single gas-phase pair of neutral Ge and I atoms, lowest electronic state found, relative to the separate atoms | scalar-relativistic r2SCAN (remark: not checked against measurements) | interaction energy (0.7 Å apart) 819.4 eV | interaction energy (0.8 Å apart) 498.9 eV | interaction energy (0.9 Å apart) 305.4 eV | interaction energy (1 Å apart) 191.5 eV | interaction energy (1.1 Å apart) 123.7 eV | interaction energy (1.2 Å apart) 81.72 eV
single gas-phase pair of neutral Pd and Au atoms, lowest electronic state found, relative to the separate atoms | scalar-relativistic ωB97M-V (remark: not checked against measurements) | interaction energy (0.9 Å apart) 449.6 eV | interaction energy (1 Å apart) 280.5 eV | interaction energy (1.1 Å apart) 179.7 eV | interaction energy (1.2 Å apart) 116.3 eV | interaction energy (1.3 Å apart) 76.05 eV | interaction energy (1.4 Å apart) 49.06 eV